We ran HSE06+D3 on TiSnPtS6 (space group R3) (-1% biaxial strain in the (0001) plane) and found that its CBM effective mass is 1.18 mₑ.
We ran MGGAC on CaSnC2O6 (space group R-3) (+1.5% biaxial strain in the (0001) plane) and found that its directional harmonic mean hole mass ⟨1/m_h*⟩⁻¹ is 2.950 mₑ.